| Crystal | Case | Functional | Remark | Result |
|---|---|---|---|---|
| MgCp2 adsorbed on Si(100)-(2×1), with one H on each dimer atom | intact molecule, surface coverage 0.85 nm^-2 | RPBE-D3//r²SCAN+rVV10 | not checked against measurements | E_slab+ads − E_slab − E_ads,free -0.46 eV |
| N2H4 on Cp-precovered Mo(110) (1.7 Cp/nm²) | simulation cell of 1.75 nm² in the surface plane | rev-vdW-DF2 | this method missed its lab check on clean surfaces | chemisorption or physisorption energy (negative if bound) -1.43 eV |
| atomic N adsorbed on amorphous Si3N4 with 4.3 NH2 and 4.3 NH per nm² | adsorbate surface density 0.86 × 10¹⁸ m⁻² | RPBE-D3//r²SCAN+rVV10 | not checked against measurements; one small patch, and a learned potential made the glass; the surface is metastable, as it has a lower form; a bond of the surface opens | E_slab+ads − E_slab − E_ads,free -3.16 eV; adsorption energy relative to ½ N2 1.89 eV |
| CF adsorbed on the bare (0001) facet of Co | intact molecule, surface coverage 1.19 nm^-2 | r²SCAN+rVV10 | this method missed its lab check | E_slab+ads − E_slab − E_ads,free -4.73 eV |
| PF3 adsorbed on Rh(111) with a precoverage of 2.0 CN nm⁻² | simulation cell of 1.01 nm² in the surface plane | RPBE//rev-vdW-DF2 | the same calculation in rev-vdW-DF2 missed its lab check on clean surfaces | chemisorption or physisorption energy (negative if bound) -1.13 eV; change in E_ads with respect to the pristine surface (positive = less strongly bound) 0.07 eV |
| N/Ti-terminated TiN(100) with adsorbed CH2NH | - | r²SCAN+rVV10//rev-vdW-DF2 | the same calculation in rev-vdW-DF2 missed its lab check | chemisorption or physisorption energy (negative if bound) -1.14 eV; formation energy E_f with respect to gaseous CH4, NH3 and H2 1.55 eV |
| Ru(EtCp)2 adsorbed on AlN(0001), with NH2 on three in four of the top Al atoms and NH3 on the rest | intact molecule, surface coverage 1.00 nm^-2 | r²SCAN+rVV10 | not checked against measurements; the slab has an unscreened polarization field | E_slab+ads − E_slab − E_ads,free -0.74 eV |
| Si3H8 on α-cristobalite SiO2(101) with 4.9 single silanols per nm² | intact molecule, surface coverage 0.61 nm^-2 | HSE06-D3//r²SCAN+rVV10 | the same calculation in r2SCAN+rVV10 missed its lab check | E_slab+ads − E_slab − E_ads,free -0.61 eV |
| CH3C(CH2)NH2 adsorbed on Ni/Si-terminated NiSi(111) | - | RPBE//rev-vdW-DF2 | the same calculation in rev-vdW-DF2 missed its lab check | chemisorption or physisorption energy (negative if bound) -1.18 eV; formation energy E_f with respect to gaseous CH4, NH3 and H2 2.46 eV |
| 1,2,4-triazole adsorbed on Ru(0001), with a full layer of H in fcc hollows | intact molecule, surface coverage 0.99 nm^-2 | rev-vdW-DF2 | not checked against measurements | E_slab+ads − E_slab − E_ads,free -0.36 eV |
| acetone adsorbed on amorphous Al2O3 with 7.2 OH per nm² | intact molecule, surface coverage 0.90 nm^-2 | RPBE-D3//r²SCAN+rVV10 | not checked against measurements; one small patch, and a learned potential made the glass; the surface is metastable, as it has a lower form | E_slab+ads − E_slab − E_ads,free -0.97 eV |
| TaF5 adsorbed on Si0.5Ge0.5(100)-(2×1), with one H on each dimer atom | coverage 0.82 per nm², intact | HSE06-D3//r²SCAN+rVV10 | not checked against measurements; one random arrangement of the alloy; counts from the monomer, though the vapour can be largely dimers | E_slab+ads − E_slab − E_ads,free -0.67 eV |